Calculated properties

compound, symmetry, system, method, remark, energy relative to the Imm2 order with 40% unlike pairs [meV/atom]
ordered In0.4Ga0.4Al0.2As, #22, "Imm2-type order, 0% pairs of dissimilar atoms", PBEsol, -, 1.991
ordered In0.2Ga0.6Al0.2As, #5, "C2-type order, 50% pairs of dissimilar atoms", LDA, doubtful: it includes the strain energy of another functional's geometry, -1.018